Computed values

BaTa2F11 (barium tantalum fluoride) [No. 72] was studied in r²SCAN, where its net magnetic moment equals 0.07 μB/atom. SrAlGe (strontium aluminum germanide) [No. 194] was studied in r²SCAN, where its colour CIELAB (L*) equals 70, its colour CIELAB (a*) equals 0.00, its colour CIELAB (b*) equals -1 and its colour CIELAB (C*) equals 1. Within r2SCAN+rVV10, C13H9BrN4 [Cc] is found to have a field gradient Vzz (Br) of 73.3 ×10²¹ V/m², a field gradient's asymmetry (Br) of 0.07, a quadrupole coupling size (Br) of 547 MHz and a highest NQR line (Br) of 274 MHz. C18H8N4O2 [No. 12] was studied in r2SCAN+rVV10, where its formation energy equals -0.01 eV/atom. Within r²SCAN, BaMg3Ag [P21/m] is found to have a permittivity at 633 nm (ε1) of -13 and a permittivity at 633 nm (ε2) of 15. BaGaSb3 (barium gallium antimonide) [No. 9] was studied in r2SCAN with spin–orbit coupling, where its valence spin splitting equals 170 meV and its conduction spin splitting equals 94 meV. Within r2SCAN+U, Ba2CrAmO6 [Fm-3m] is found to have an electrons per atom (filled shells, Am 5f) of 5.8, a band centre from the valence band top (filled shells, Am 5f) of -1.73 eV, an electrons per atom (filled shells, O 2p) of 4.9 and a band centre from the valence band top (filled shells, O 2p) of -2.66 eV. Pr5As2O10Cl [No. 12] was studied in r²SCAN, where its bulk over shear modulus equals 2.49, its longitudinal sound speed equals 5.02 km/s, its transverse sound speed equals 2.57 km/s, its mean sound speed equals 2.88 km/s, its Debye temperature equals 337 K and its minimum lattice thermal conductivity equals 0.87 W/(m K).